| Crystal | Symmetry | Case | Method | Remark | Result |
|---|---|---|---|---|---|
| WMo2Ge3Si3 | Cm | Mn substituting for Mo (next to 6 Ge and 4 Si), 1 in 6 | PBEsol | - | substitution energy 1.0 eV |
| B3 Ga2 P5 | Imm2 | neutral missing P atom (next to 3 B), 30-atom cell, from the pure elements | LDA | doubtful: it includes the strain energy of another functional's geometry | formation energy 3.0 eV |
| Nb2WS6 (niobium tungsten sulfide) | C2/m | free-standing 2D crystal, 2 layers | LDA | - | work function 5.8 eV |
| Zr2Pd3Te10 (zirconium palladium telluride) | P-1 | neutral missing Te atom (site 1 of 5), 30-atom cell, from the pure elements | rVV10 | - | formation energy 1.2 eV |
| KNa2VSe4 (potassium sodium vanadium selenide) | - | (100) thin film, about 11 Å thick (on the ordered crystal's own axes) | MS1 | - | ionization energy 5.7 eV |
| BaBr2 (barium bromide) | P31m | neutral missing Br atom (11-fold site), 27-atom cell | vdW-DF-C09 | doubtful | net spin moment of the cell 0.000 μB; largest spin moment on one atom 0.000 μB |
| La4Sn3PbO4 | I4mm | - | TM | doubtful | density of states within about 0.4 eV of the Fermi level 0.260 states/eV per atom |
| Cu2Al | - | (001) film, about 8 Å thick ({0001} on the underlying hexagonal axes) | PBEsol | - | density of states within about 0.2 eV of the Fermi level 0.376 states/eV per atom |
| Ni-Zn-Sn compound Ni2Zn3Sn2 | P63/mmc | neutral missing Ni atom (8-fold site), 42-atom cell | r2SCAN | - | density of states within about 0.4 eV of the Fermi level 0.288 states/eV per atom |
| NbCrTe5 | P21/m | (100) surface, 8.8 Å film | HSE06 | - | work function 5.0 eV |
| LaY2AlC (lanthanum yttrium aluminum carbide) | P2/m | Ba-on-La substitution, 1 in 6 | PBEsol | - | density of states within about 0.4 eV of the Fermi level 0.662 states/eV per atom |
| Ta-Ir-Al compound TaIr4Al5 | P4/mmm | Hf-on-Ta substitution, 1 in 4 | PBEsol | - | density of states within about 0.4 eV of the Fermi level 0.257 states/eV per atom |
| LaCu3P2 (lanthanum copper phosphide) | C2/m | (100) slab, 19.8 Å film | PBEsol | - | work function 3.6 eV |
| F6 Ge1 Tl2 | Fm-3m | - | HSEsol | - | calculated smallest direct gap 5.910 eV |
| Ru2Ir3Zn | P4/mmm | (101) surface, 13.1 Å film | PBEsol | - | density of states within about 0.2 eV of the Fermi level 0.927 states/eV per atom |
| Ag-Cu-In compound Ag3CuIn8 | P422 | neutral Cu-on-Ag antisite defect (site 1 of 3), 24-atom cell | PBEsol | - | density of states within about 0.4 eV of the Fermi level 0.376 states/eV per atom |
| Cu4 La3 O2 P4 | I4/mmm | neutral missing P atom (5-fold site), 26-atom cell | PBEsol | - | density of states within about 0.4 eV of the Fermi level 0.251 states/eV per atom |
| Ni-Ag-Sn compound Ni2AgSn4 | C2/m | - | HISS | - | volume 19 Å³ per atom |
| Pd5Se (palladium selenide) | C2/m | (100) slab, 15.4 Å film | r2SCAN | - | mean distance to the nearest neighbour 2.546 Å; distance between the film's outermost nuclei 14.16 Å; shortest distance between two atoms 2.410 Å |
| Bi1 Br1 Ca1 S2 | C2/m | - | PBEsol | - | lowest optical phonon at the zone centre (negative if imaginary) 33.24 cm⁻¹ |
| Ba-Ga-Bi compound Ba2GaBi5 | I4mm | Pb-on-Bi substitution (12-fold site), 1 in 20 | PBEsol | doubtful | substitution energy 0.0 eV |
| TiVNi2Ge4 (titanium vanadium nickel germanide) | I4/mmm | - | N12 | doubtful: it includes the strain energy of another functional's geometry | formation energy -0.4 eV per atom |
| wurtzite-kesterite Ag2ZnSiS4 | - | Cu-on-Zn substitution, 1 in 4 | PBEsol+D3(BJ) | doubtful: it includes the strain energy of another functional's geometry | substitution energy 1.6 eV |
| Rb2CoI4 (rubidium cobalt iodide) | P21/m | - | rSCAN | - | largest spin moment on one atom 2.457 μB |
| Ti-Ir-Pt compound Ti3Ir2Pt | P4/mmm | (110) slab, 8.1 Å film | r2SCAN | - | density of states within about 0.2 eV of the Fermi level 0.993 states/eV per atom |
| Ti3InS6 (titanium indium sulfide) | R-3 | Sc-on-In substitution, 1 in 4 | HSE06 | doubtful | density of states within about 0.4 eV of the Fermi level 0.320 states/eV per atom |
| Bi1 Sb4 Sc5 | Immm | Sn-on-Sb substitution (site 2 of 2), 25% Sn | LDA | - | density of states within about 0.4 eV of the Fermi level 0.370 states/eV per atom |
| Y2IrSi2 | P4/mbm | (100) surface, 9.7 Å film | r2SCAN+SOC | - | work function 3.3 eV |
| PtAgCuAl9 | P4mm | Ga substituting for Al (site 9 of 9), 1 in 36 | r2SCAN | - | lattice constant a 2.812 Å; lattice constant c 23.35 Å; mean distance from the doped site to its 12 nearest neighbours 2.848 Å; change in volume per atom 0.020 % |
| AlB2-type YSi2 | - | Bi-on-Si substitution, 1 in 16 | HSE06 | doubtful: it includes the strain energy of another functional's geometry | substitution energy 2.0 eV |
| Ti-Rh-Fe-Co compound Ti3Rh6FeCo2 | C2/m | - | AM05 | not the ground state; doubtful: it includes the strain energy of another functional's geometry | formation energy -0.5 eV per atom |
| EuCuSb | P63/mmc | neutral Sb interstitial, 24-atom cell | PBEsol | - | net spin moment of the cell 55.03 μB; largest spin moment on one atom 6.772 μB |